Computed values

aqueous-phase hydrolysis of the Si-O linkage by water in the SiF3-OSi(OH)3 cluster representing SiO2, 1 extra explicit H2O, pure water with no added etchant, stepwise via adduct; LC-ωPBE-D3(BJ)/SMD//B3LYP-D4 (remark: this method missed its lab check); complexation free energy at 25 °C (reactant complex minus separated reactants): 9.8 kJ/mol; free energy of the Si–O bond-forming transition state TS1 relative to the isolated reactants at 25 °C: 24.4 kJ/mol; Gibbs free energy of the first intermediate (adduct) relative to the separated reactants at 25 °C: 14.9 kJ/mol; Gibbs energy ΔG of transition state 2 (transfer of hydrogen) relative to the infinitely separated reactants at 25 °C: 28.5 kJ/mol; Gibbs energy ΔG of the 2nd intermediate (addition complex) relative to the infinitely separated reactants at 25 °C: 23.8 kJ/mol; ΔG(INT3, adduct) vs. separated reactants at 25 °C: 29.1 kJ/mol
OH⁻-induced splitting of AlCl2(H2O)-SbH2 (AlSb model cluster) at its Al–Sb bond under aqueous conditions, explicit solvation by 3 extra waters, 1 molar etchant, hydrolytic mechanism; LC-ωPBE-D3(BJ)/SMD//B3LYP-D4 (remark: this method missed its lab check; includes the metal's uptake of water; the metal may hold too few waters); complexation free energy at 25 °C (reactant complex minus separated reactants): -78.3 kJ/mol; first transition-state Gibbs energy relative to separated reactants for Al–Sb bond breaking at 25 °C: -47.7 kJ/mol; ΔG(INT) vs. separated reactants, bond cleaved and no new non-water ligand on the metal, 25 °C: -67.8 kJ/mol; Gibbs energy ΔG of transition state 2 (transfer of hydrogen) relative to the infinitely separated reactants at 25 °C: -62.5 kJ/mol; ΔG(separated reactants → product complex) at 25 °C: -142.4 kJ/mol
aqueous cleavage of the B-O bond of BF2-OSi(OH)3 (a cluster model of borosilicate glass) by HF with HCl, microsolvated by 3 additional H2O, c(preassociated etchant) = 1 mol/L, associative path; r2SCAN-D4/SMD//B3LYP-D4 (remark: this method missed its lab check); complexation free energy at 25 °C (reactant complex minus separated reactants): 14.1 kJ/mol; Gibbs free energy of the first intermediate (adduct) relative to the separated reactants at 25 °C: -34.6 kJ/mol; Gibbs energy ΔG of the 2nd intermediate (addition complex) relative to the infinitely separated reactants at 25 °C: -25.7 kJ/mol; ΔG(separated reactants → product complex) at 25 °C: -31.1 kJ/mol
aqueous cleavage of the Si-P bond of SiH2(OH)-PH2 (a cluster model of phosphorus-doped silicon) by HF2⁻ with NH4⁺, microsolvated by 3 additional H2O, c(preassociated etchant) = 1 mol/L, associative path; ωB97M-V/C-PCM//B3LYP-D4 (remark: this method missed its lab check); complexation free energy at 25 °C (reactant complex minus separated reactants): 22.1 kJ/mol; ΔG‡(TS1) relative to separated reactants (Si–F formation + 2 H transfers, 25 °C): 59.3 kJ/mol; free energy of the adduct intermediate relative to the isolated reactants at 25 °C: 39.2 kJ/mol; Gibbs free energy ΔG at 25 °C of the second transition state, involving cleavage of the Si–P bond and 2 hydrogen transfers, referenced to infinitely separated reactants: 61.9 kJ/mol; ΔG(separated reactants → product complex) at 25 °C: -80.6 kJ/mol
the aqueous cleavage of the Si-N bond of Si(OH)3-NHSi(NH2)3 (a cluster model of silicon nitride) by HF with H3O⁺, 3 further explicit waters, etchant at 1 mol/L, its parts already together, associative path; r2SCAN-D4/SMD//B3LYP-D4 (remark: this method missed its lab check); complexation free energy at 25 °C (reactant complex minus separated reactants): -46.6 kJ/mol; free energy of the Si–F bond-forming transition state TS1 relative to the isolated reactants at 25 °C: -20.6 kJ/mol; Gibbs free energy of the first intermediate (adduct) relative to the separated reactants at 25 °C: -33.5 kJ/mol; Gibbs energy ΔG of transition state 2 (transfer of hydrogen) relative to the infinitely separated reactants at 25 °C: -14.0 kJ/mol; Gibbs energy ΔG of the 2nd intermediate (addition complex) relative to the infinitely separated reactants at 25 °C: -60.1 kJ/mol; free energy of the third transition state (Si-N bond breaking) with respect to the isolated reactants at 25 °C: -50.1 kJ/mol
aqueous In(OH)F(H2O)-OIn(OH)2(H2O) + HF + H3O⁺ reaction (In–O cleavage, In2O3 cluster model), with 3 extra waters treated explicitly, 1 mol L⁻¹ preassembled etchant, metal first coordinates the incoming group; LC-ωPBE-D3(BJ)/SMD//B3LYP-D4 (remark: this method missed its lab check; includes the metal's uptake of water; the metal may hold too few waters; forms with a further bridge, which can be much lower, were left out); complexation free energy at 25 °C (reactant complex minus separated reactants): -130.0 kJ/mol; free energy of the In–F bond-forming transition state TS1 relative to the isolated reactants at 25 °C: -102.7 kJ/mol; G_rel of the intermediate after coordination of a new non-water ligand to the metal and before bond cleavage (25 °C, reference: separated reactants): -142.7 kJ/mol; ΔG(separated reactants → product complex) at 25 °C: -109.6 kJ/mol
aqueous cleavage of the Ge-Si bond of Ge(OH)-Si at a corner of a ten-atom cage cut from silicon and capped with H, as on a (111) face, with Si elsewhere (a cluster model of SiGe) by HF, extra explicit H2O: 3, etchant: 1 mol/L, pathway: direct, no adduct; r2SCAN-D4/SMD//B3LYP-D4 (remark: this method missed its lab check); complexation free energy at 25 °C (reactant complex minus separated reactants): 14.9 kJ/mol; G(TS) − G(separated reactants) for Ge–F bond making, Ge–Si bond breaking and 4 H transfers at 25 °C: 146.7 kJ/mol; ΔG(separated reactants → product complex) at 25 °C: 16.9 kJ/mol
aqueous-phase hydrolysis of the Al-O linkage by water in the Al(OH)F(H2O)-OAl(OH)2(H2O) cluster representing Al2O3, hydrolysis pathway, in pure water, 3 extra water molecules treated explicitly; r2SCAN-D4/SMD//B3LYP-D4 (remark: this method missed its lab check; includes the metal's uptake of water; the metal may hold too few waters; forms with a further bridge, which can be much lower, were left out); complexation free energy at 25 °C (reactant complex minus separated reactants): -30.4 kJ/mol; ΔG(separated reactants → product complex) at 25 °C: -20.4 kJ/mol
cluster-model (Si10, H-capped, (100)-like) edge SiH(OH)-Si bond under oxidation by peracetic acid (PAA) with HF in aqueous solution, 3 extra waters included explicitly, relative to the preassociated etchant at 1 M, multistep oxidation path; PBE0-D3(BJ)/SMD//B3LYP-D4 (remark: this method missed its lab check); complexation free energy at 25 °C (reactant complex minus separated reactants): 16.4 kJ/mol; Gibbs free energy of the first transition state (Si-O bond formation and H transfer) relative to the separated reactants at 25 °C: 70.9 kJ/mol; free energy of the adduct intermediate relative to the isolated reactants at 25 °C: 61.7 kJ/mol; ΔG(isolated reactants → TS2) at 25 °C (Si-O forms while Si-Si and O-O break in TS2): 64.4 kJ/mol; ΔG(separated reactants → product complex) at 25 °C: -470.9 kJ/mol
aqueous-phase Si–Si bond scission by water (aided by NH3) in the SiHF2-SiH3 cluster model of Si, 3 additional explicit H₂O, etchant at 1 mol L⁻¹, associative reaction path; ωB97M-V/C-PCM//B3LYP-D4 (remark: this method missed its lab check); complexation free energy at 25 °C (reactant complex minus separated reactants): 27.2 kJ/mol; ΔG‡(TS1) relative to separated reactants (Si–O formation + 2 H transfers, 25 °C): 30.4 kJ/mol; Gibbs free energy of the first intermediate (adduct) relative to the separated reactants at 25 °C: -16.8 kJ/mol; Gibbs free energy of TS2 (Si–Si bond cleavage) relative to the separated reactants at 25 °C: 34.5 kJ/mol; ΔG(separated reactants → Int2) at 25 °C, with the bond cleaved and a new substituent on the central atom: 21.4 kJ/mol; G(TS3, 2 H transfers) − ΣG(isolated reactants) at 25 °C: 25.4 kJ/mol
Si–O bond-breaking reaction of the HF2⁻ anion with the tin silicate cluster SiF3-OSn(OH)3 in water, 3 additional explicit H₂O, etchant at 1 mol L⁻¹, associative reaction path; ωB97M-V/C-PCM//B3LYP-D4 (remark: this method missed its lab check; includes the metal's uptake of water; the metal may hold too few waters; forms with a further bridge, which can be much lower, were left out); complexation free energy at 25 °C (reactant complex minus separated reactants): -63.4 kJ/mol; ΔG‡(TS1) relative to separated reactants (Si–F formation + 2 H transfers, 25 °C): -45.4 kJ/mol; Gibbs free energy of the first intermediate (adduct) relative to the separated reactants at 25 °C: -65.7 kJ/mol; relative Gibbs energy of TS2 (2 H transfers, 25 °C, separated reactants = 0): -45.0 kJ/mol; Gibbs energy ΔG of the 2nd intermediate (addition complex) relative to the infinitely separated reactants at 25 °C: -59.4 kJ/mol; Gibbs free energy of TS3 (Si–O bond formation with H transfer) relative to the separated reactants at 25 °C: -46.4 kJ/mol
Si–O scission in Si(OH)3-OH by HF2⁻(aq), 2 additional explicit H₂O, etchant at 1 mol L⁻¹, associative reaction path; LC-ωPBE-D3(BJ)/SMD//B3LYP-D4 (remark: this method missed its lab check); complexation free energy at 25 °C (reactant complex minus separated reactants): 6.6 kJ/mol; free energy of the Si–F bond-forming transition state TS1 relative to the isolated reactants at 25 °C: 48.4 kJ/mol; free energy of the adduct intermediate relative to the isolated reactants at 25 °C: 29.2 kJ/mol; ΔG(separated reactants → TS2) for Si–O bond cleavage with transfer of hydrogen at 25 °C: 48.4 kJ/mol; ΔG(separated reactants → product complex) at 25 °C: 0.0 kJ/mol